Calculated properties

HSE06 on r²SCAN geometries run on amorphous InGaZnO4 (cooled at 3 K/ps), O atom (bonded to 2 In and 1 Zn; to 2 In, 1 Ga and 1 Zn without the defect; 1.54 Å from the defect) at interstitial H (charge -1; as a hydroxyl; nearest metals Ga at 2.4 Å, Ga at 2.4 Å, Zn at 2.5 Å, In at 3.1 Å and In at 3.2 Å) (remark: such values missed their lab check; a learned potential made the glass; metals trap two of the electrons, and in HSE06 such forms are almost never as stable as charge +1; includes a lasting rearrangement of the glass) finished: quadrupole coupling C_Q of ¹⁷O = -2.59 MHz